{"compound": "NiSiO3 (nickel metasilicate)", "space_group": "No. 15", "system": "(110)-oriented surface, outermost layer O, subsurface Ni and O", "method": "r2SCAN+U", "outward relaxation of surface O atoms relative to the slab center [Å]": 0.03}
{"compound": "orthorhombic yttrium trifluoride", "system": "neutral point defect V_F (on the site with bonds of Y 2.29, Y 2.30, Y 2.30 Å), q=0, unpaired electrons: 1", "method": "HSE06", "remark": "not checked against measurements", "defect formation energy (reference: ½ F2, isolated molecule) [eV]": 6.64}